Calculated properties

HISS+SOC predicts that the (010) surface of Ga4P3Sb (Cm) (7.9 Å film) has an E_vac − E_CBM of 3.88 eV.
SOGGA gives Y2ZnAl3 (Fmmm) a D(E) averaged from about 0.4 eV below to about 0.4 eV above EF of 0.514 states/eV per atom.
r2SCAN+D3(BJ) gives iridium on the tin site (site 1 of 2) in tin disulfide (R-3m) (1 in 12) a net spin magnetisation per cell of 1 Bohr magnetons and a maximum spin magnetic moment on a single atom of 0.394 Bohr magnetons.
WC predicts that ruthenium on the rhodium site in scandium rhodium nickel boride ScRh2NiB (P4/mmm) (1 in 12) has a D(E) averaged from about 0.4 eV below to about 0.4 eV above EF of 0.430 states/eV per atom.
DFT-HSE06 gives Te substituting for P in CuPS (Pnma) (1 in 8) a D(E) averaged from about 0.4 eV below to about 0.4 eV above EF of 0.083 states/eV per atom.
PET-OMat-S+D3(BJ) (machine-learned potential) predicts that the cesium rubidium silver phosphide CsRbAgP (Ama2) has an atomic volume of 32.3 A^3/atom.
DFT-PBEsol gives the indium gallium phosphide In2Ga5P7 (Cm) (remark: doubtful: it relaxed to a cell whose proportions differ from the given one's by over 8%) a calculated largest spacing between adjacent energy levels near the Fermi level of 1.266 eV and a calculated gap between the highest occupied and lowest unoccupied levels of 1.266 eV.
DFT-r2SCAN predicts that the (100) surface of Pt7AlGe2 (I4/mmm) (6.0 Å film) has a mean distance to the closest neighbouring atom of 2.519 angstrom, a film thickness (nucleus to nucleus) of 4.381 angstrom and a shortest interatomic distance of 2.433 angstrom.